Calculations on Ba2MgCrO6 (space group Fm-3m) with r2SCAN+U yield a net magnetic moment μ of 0.00 Bohr magnetons per atom. With DFT (r2SCAN), we obtain for Rb4Mg4RhBi3 (space group C2/m, no. 12) a net magnetic moment μ of 0.00 Bohr magnetons per atom. Calculations on Hf2ReRh (space group Fm-3m, no. 225) with DFT (r2SCAN) yield a net magnetic moment μ of 0.00 Bohr magnetons per atom. Calculations on La2SeS (space group R-3m, no. 166) with DFT (r2SCAN) yield a net magnetic moment μ of 0.00 Bohr magnetons per atom. With DFT (r2SCAN), we obtain for CsKSc8Zr6N16 (space group P2/m) a net magnetic moment μ of 0.00 Bohr magnetons per atom. Calculations on Mg2Zn2Ta2O9 (space group P-3c1, no. 165) with DFT (r2SCAN) yield a net magnetic moment μ of 0.00 Bohr magnetons per atom. With DFT (r2SCAN), we obtain for double perovskite Sr2AlSbO6 a net magnetic moment μ of 0.00 Bohr magnetons per atom. Calculations on SrLaAlTiO6 (space group Pmmm, no. 47) with DFT (r2SCAN) yield a net magnetic moment μ of 0.00 Bohr magnetons per atom.